Computed values

NiZrF6 (space group Fm-3m) was studied in r²SCAN+U, where its mean atomic volume equals 16 A^3/atom.
Within r²SCAN, the Y-Sc-Cu-Ga compound YSc₂Cu₂Ga₂ (space group R3̄m, rhombohedral) is found to have a mean atomic volume of 19 A^3/atom.